Computed values

- orthorhombic tricopper germanide, S as a dilute alloying solute: r²SCAN ΔH_sol(S on Ge site) 0.56 eV, heat of solution of sulfur on the germanium sublattice at the solubility limit 1.42 eV, volume change per S atom substituting for Ge 1.3 Å^3, solute–vacancy binding energy of S substituting for Ge 0.30 eV